Simulation summary

Calculations on the ligand transfer O* + MoF6 → O-MoF5* + F*, which hands F to a top Hf atom (originally bonded to 5 O) on clean a-HfO₂ (1.19 nm² slab cell) with r²SCAN+rVV10 (remark: one patch of a glass that a learned potential made; the saddle may be that of another motion) yield a F-Hf separation at the saddle point (bond formed in the reaction) of 1.94 Å, a Mo-O separation at the saddle point (bond formed in the reaction) of 1.79 Å, a Mo-F separation at the saddle point (bond broken in the reaction) of 2.83 Å and a lower bound for the TS imaginary mode (magnitude) of 32 cm⁻¹.